Simulation summary

When the (101̄0) facet of trigonal Br₂ClCs₃ (space group P3̄m1, no. 164) (17.4 Å film) is calculated with GGA-PBEsol, the calculated band gap is 3.75 eV.